DFT results

- Ru-Cu-Al compound Ru3CuAl4 (P4/mmm, No. 123), Zn_Al center, 12.5% Zn-doped: HSE06 hybrid DFT density of states within about 0.4 eV of the Fermi level 0.316 states/eV per atom
- Ti2Mo8Ge3Si3 (P1, No. 1), neutral Ti_Ge center (next to 2 Ge and 8 Mo), 32 atoms per supercell: GGA-PBEsol (remark: doubtful: it relaxed to a cell whose proportions differ from the given one's by over 8%) density of states within about 0.4 eV of the Fermi level 0.618 states/eV per atom
- V-Mo compound V3Mo5 (Im-3m, No. 229), neutral Vac_V center, 32 atoms per supercell: GGA-PBEsol density of states within about 0.4 eV of the Fermi level 0.762 states/eV per atom
- Ag-Cu compound AgCu7 (P2/m, No. 10), Cd_Cu center (site 5 of 5), substituted fraction x = 1/28: r2SCAN meta-GGA density of states within about 0.4 eV of the Fermi level 0.284 states/eV per atom
- Y-Ru-Ga compound YRuGa3 (Pm-3m, No. 221): GGA-PBEsol density of states within about 0.4 eV of the Fermi level 0.412 states/eV per atom
- PdAuBi6 (R-3): TM density of states within about 0.4 eV of the Fermi level 0.502 states/eV per atom
- lanthanum zirconium nickel boride (LaZrNi8B2) (P6/mmm, No. 191), neutral V_B center, 36 atoms per supercell: HSE06 hybrid DFT density of states within about 0.4 eV of the Fermi level 0.356 states/eV per atom
- Ta2NbMoSe8 (P-6m2), V substituting for Nb, 1 in 4: r2SCAN meta-GGA density of states within about 0.4 eV of the Fermi level 0.287 states/eV per atom, spin polarisation near the Fermi level -22.09 %, net spin moment of the cell 9.717 μB, largest spin moment on one atom 1.540 μB
- Sc5Sb4Se (Immm, No. 71), neutral Se_Sb center (site 2 of 2), 30 atoms per supercell: r2SCAN meta-GGA density of states within about 0.4 eV of the Fermi level 0.346 states/eV per atom
- Hf-Cu-Zn compound Hf4CuZn (P4/mcc, No. 124), neutral Zn_Hf center, 24 atoms per supercell: r2SCAN meta-GGA density of states within about 0.4 eV of the Fermi level 0.926 states/eV per atom
- La-Rh-Co-Pt compound La6Rh2CoPt (R3, No. 146), Pd_Rh center (next to 1 Co and 6 La), substituted fraction x = 1/8: HSE12s density of states within about 0.4 eV of the Fermi level 0.619 states/eV per atom
- niobium tin selenide (Nb6SnSe8) (P-3, No. 147), Br_Se center (6-fold site), substituted fraction x = 1/16: BEEF-vdW (remark: doubtful: the average over energy may be far from the value at the Fermi level itself, and can even change the other way) density of states within about 0.4 eV of the Fermi level 0.339 states/eV per atom
- tantalum diboride (P-3m1, No. 164), Re_Ta center, substituted fraction x = 1/18: rev-vdW-DF2 density of states within about 0.4 eV of the Fermi level 0.346 states/eV per atom
- Zr3IrCoNiAl3 (P3, No. 143): DFT-LDA density of states within about 0.4 eV of the Fermi level 0.562 states/eV per atom
- Au-Cu-Sn compound Au2Cu2Sn (I4mm, No. 107), neutral Sn_Au center (10-fold site), 25 atoms per supercell: GGA-PBEsol density of states within about 0.4 eV of the Fermi level 0.291 states/eV per atom
- Mg-Zr-Ni compound MgZr3Ni8 (Cm, No. 8), neutral Mg_Zr center (next to 1 Mg, 12 Ni and 3 Zr), 36 atoms per supercell: BEEF-vdW density of states within about 0.4 eV of the Fermi level 0.828 states/eV per atom
- calcium digermanide (P-3m1, No. 164), Y_Ca center (7-fold site), substituted fraction x = 1/12: HSE06 hybrid DFT density of states within about 0.4 eV of the Fermi level 0.232 states/eV per atom
- IrO2 (P42/mnm), Cu substituting for Ir, 1 in 16: r2SCAN meta-GGA density of states within about 0.4 eV of the Fermi level 0.481 states/eV per atom, spin polarisation near the Fermi level -4.83 %, net spin moment of the cell 2.834 μB, largest spin moment on one atom 0.817 μB
- calcium iridium copper nitride (Ca2IrCuN) (P4/mmm, No. 123): HSE06 hybrid DFT density of states within about 0.4 eV of the Fermi level 0.316 states/eV per atom
- Hf-Ni-Cu-Al compound Hf2Ni3CuAl2 (P3m1, No. 156), neutral Ni_i center, 32 atoms per supercell: GGA-PBEsol density of states within about 0.4 eV of the Fermi level 0.557 states/eV per atom
- V-Cr compound VCr5 (Cmmm, No. 65), neutral Vac_Cr center (next to 8 Cr), 24 atoms per supercell: HISS density of states within about 0.4 eV of the Fermi level 0.453 states/eV per atom
- L12 CrPt3 (Pm-3m, No. 221), Mg_Cr center, substituted fraction x = 1/8: HSE06 hybrid DFT (remark: doubtful: the cells may be in different spin or electronic states, so their differences needn't come from the stated change) density of states within about 0.4 eV of the Fermi level 0.740 states/eV per atom, spin polarisation near the Fermi level 26.91 %, net spin moment of the cell 23.03 μB
- Ir-Al compound IrAl5 (I4/mcm, No. 140), neutral V_Ir center, 48 atoms per supercell: HSE03 density of states within about 0.4 eV of the Fermi level 0.276 states/eV per atom
- La5Si3O (Fmmm), neutral La vacancy (14-fold site), 36-atom cell: N12 density of states within about 0.4 eV of the Fermi level 0.835 states/eV per atom